With DD-PBE0, we obtain for diffusion of the interstitial H along the Σ19 (331)[1-10] symmetric tilt grain boundary in diamond-cubic Si (charge state q = 0) (remark: not checked against measurements; its electronic state is unsure) a migration barrier (along [1-10]) of 0.49 eV, a migration barrier in the easiest direction minus the bulk's of 0.10 eV and a migration barrier in the easiest direction minus the bulk's, plus the segregation energy of -0.31 eV.
Calculations on the elementary step AlH(CH3)Cl* → AlHCl* + CH3* on Al-terminated γ-phase TiAl(110) with optB88-vdW//rev-vdW-DF2 (remark: this method puts whole depositions too far uphill) yield a reaction energy (each species adsorbed separately) of 0.40 eV.
Calculations on the reaction MoCl5 → MoCl4* + Cl* at a full inhibitor layer of butanoic acid (bound by nPrCOOH → C4H7O* + O* + ½ H2; 3.9 per nm²) on clean Mo(110) (1.54 nm² supercell, gas pressure 10 Pa) with transition-state theory on r2SCAN+rVV10 (remark: not checked against measurements; from a constrained structure, not a true saddle; other bonds change too; the adsorbed precursor is ionized, so this holds only at about one per cell; the inhibitors move aside, over an unknown barrier; the product can fall back, so it assumes a further step that takes 1 s; the top may be a constrained point on the way into the layer; with estimated vibrations) yield a log10 of the net rate per site in s⁻¹, ignoring competing reactions (250 °C) of 3.1, a log10 of the net rate per site in s⁻¹, ignoring competing reactions (400 °C) of -0.8 and a log10 of the net rate per site in s⁻¹, ignoring competing reactions (550 °C) of -3.2.
With RPBE//rev-vdW-DF2, we obtain for the elementary step cyclo[C(CH)CHCHCHCH]* → cyclo[C(C)CHCHCHCH]* + H* on the Rh(111) surface (remark: not checked against measurements) a reaction energy (each species adsorbed separately) of 0.05 eV.
With LAK on r2SCAN geometries, we obtain for an O atom (bonded to 2 In and 1 Zn; 2.87 Å from the defect) at an O vacancy holding two H (charge 0; as two H on metals; the missing O was bonded to 3 Ga; nearest metals Ga at 1.6 Å, Ga at 2.1 Å, Ga at 2.8 Å, Ga at 2.9 Å and Zn at 3.3 Å) in amorphous InGaZnO4 (cooled at 3 K/ps) (remark: such values missed their lab check; a learned potential made the glass; includes a lasting rearrangement of the glass) a quadrupole coupling C_Q of ¹⁷O of 4.17 MHz.
With rev-vdW-DF2//r2SCAN+rVV10, we obtain for the reaction CBr4(g) → CBr3* + Br* (dissociative adsorption; CBr3 goes to the As atom and Br to the Al atom) at two bonded surface atoms (bare Al and bare As) on clean AlAs (110) facet (A = 1.36 nm² per surface cell) (remark: not checked against measurements) an adsorption energy before reaction (negative if bound) of -0.69 eV and a reaction energy (from the separated reactants to the product) of -2.55 eV.
Calculations on MoF6 adsorbed on Cu2O(100) with 5.6×10¹⁴ cm⁻² bridging OH (copper native oxide model) (A = 1.43 nm² per cell) with optB88-vdW//r2SCAN+rVV10 (remark: not checked against measurements; a structure isn't fully relaxed; an electron probably moves on adsorption; the adsorbed molecule is an ion) yield a molecular adsorption energy (negative if bound) of -1.37 eV.
Calculations on the aqueous cleavage of the Si-N bond of SiF3-NHSiH3 (a cluster model of silicon nitride) by NH2OH (by its O) (extra explicit waters: 3, etchant: 1 M, mechanism: associative) with ωB97M-V/SMD//B3LYP-D4 (remark: this method missed its lab check; no saddle was found, so a constrained structure stands in for it) yield an electronic energy of the first transition state relative to the separated reactants (Si-O forms) of -29.5 kJ/mol.